Computed values

At the r2SCAN+rVV10 level, Mg2TeSe (R3m, #160) shows a hole effective mass mh* in the (001) plane of 0.68 mₑ and a c-axis hole effective mass of 14 mₑ.
At the DFT-HSE06 level, V9O17 (P-1) shows a hole effective mass mh* of 6.2 mₑ, a hole effective mass along the lightest direction of 2.6 mₑ, a hole density-of-states effective mass of 4.4 mₑ and an effective valence band density of states (300 K) of 2.3e+20 cm⁻³.
According to DFT-r2SCAN, PdCs3H7 (P4/mbm, #127) has a hole effective mass mh* in the (001) plane of 0.84 mₑ and a c-axis hole effective mass of 0.79 mₑ.
According to r2SCAN+U+rVV10, Mn5Te4O12Cl2 (P21/c, #14) has a hole eff. mass (b direction) of 4.6 mₑ and a hole effective mass at 3° from [10−1] of 25 mₑ.
At the r2SCAN+rVV10 level, Zr3PoCl7 (P1, #1) shows a hole mass 15° off the (010) normal of 37 mₑ.
According to DFT-r2SCAN, ZnMgSrF6 (P-31c, #163) has a hole effective mass mh* in the (001) plane of 16 mₑ and a c-axis hole effective mass of 22 mₑ.
According to r2SCAN+U, NH4NaMnP2O7·3H2O (Cc, #9) has a c-axis hole effective mass of 8.3 mₑ.
At the r2SCAN+rVV10 level, C19H16N2 (P-1, #2) shows an effective hole mass along a direction 2° from the a axis of 3.3 mₑ and a mh* (3° from c) of 37 mₑ.
According to r2SCAN+rVV10, CuLaBaTe2S (Cmcm, #63) has a mh* (∥ a) of 0.42 mₑ, a hole eff. mass (b direction) of 0.74 mₑ and a c-axis hole effective mass of 3.9 mₑ.
At the r2SCAN+rVV10 level, AuCs6Cl5 (C2/m, #12) shows a hole effective mass at 5° from [10−1] of 5.0 mₑ, a hole eff. mass (b direction) of 22 mₑ and a hole effective mass at 5° from [101] of 24 mₑ.
According to r2SCAN+rVV10, HgKCsCl4 (P21/m, #11) has a hole eff. mass (b direction) of 0.55 mₑ and a hole effective mass mh* at 7° from the (001) normal of 48 mₑ.
According to DFT-r2SCAN, Cd3CuRb4F12 (I4/mmm, #139) has a hole effective mass mh* in the (001) plane of 2.8 mₑ and a c-axis hole effective mass of 9.3 mₑ.
At the r2SCAN+U level, olivine FePO4 (Pnma) shows a mh* (∥ a) of 3.4 mₑ and a hole eff. mass (b direction) of 3.5 mₑ.
According to r2SCAN+rVV10, Pb3Bi2Te6 (R-3m) has a hole effective mass mh* in the (001) plane of 0.16 mₑ and a c-axis hole effective mass of 1.3 mₑ.
According to DFT-r2SCAN, ZrHf3O8 (P-1, #2) has a c-axis hole effective mass of 1.5 mₑ, a mh* (2° from b) of 2.2 mₑ and a mh* (⊥ bc plane) of 16 mₑ.
According to DFT-r2SCAN, Cu2LiNaCl4 (I-42m, #121) has a hole effective mass mh* in the (001) plane of 3.5 mₑ and a c-axis hole effective mass of 24 mₑ.
At the DFT-r2SCAN level, W2CuTbO8 (P-1, #2) shows a hole effective mass at 5° from [110] of 8.2 mₑ, a hole effective mass mh* at 14° from the (001) normal of 23 mₑ and a hole effective mass at 14° from [1−10] of 32 mₑ.
According to r2SCAN+rVV10, AgAcTeSe (R-3m, #166) has a hole effective mass mh* in the (001) plane of 0.95 mₑ and a c-axis hole effective mass of 1.9 mₑ.
According to DFT-r2SCAN, ZnAg2Ba2O2Se2 (I4/mmm, #139) has a hole effective mass mh* in the (001) plane of 0.58 mₑ and a c-axis hole effective mass of 3.2 mₑ.
At the r2SCAN+rVV10 level, C10H17N3O5S (P21, #4) shows a mh* (∥ a) of 2.0 mₑ.
At the r2SCAN+rVV10 level, C34H30N4S2 (P-1) shows a mh* (∥ a) of 1.8 mₑ.
According to r2SCAN+rVV10, TcK2Br5Cl (I4mm, #107) has a hole effective mass mh* in the (001) plane of 2.2 mₑ and a c-axis hole effective mass of 1.9 mₑ.
According to DFT-r2SCAN, Ca2K2PoO6 (C2/m, #12) has a hole eff. mass (b direction) of 2.9 mₑ, an effective hole mass along a direction 3° from the a axis of 4.6 mₑ and a hole effective mass mh* at 3° from the (001) normal of 11 mₑ.
According to DFT-r2SCAN, Sr2RhH5 (I4mm) has a hole effective mass mh* in the (001) plane of 1.7 mₑ and a c-axis hole effective mass of 1.7 mₑ.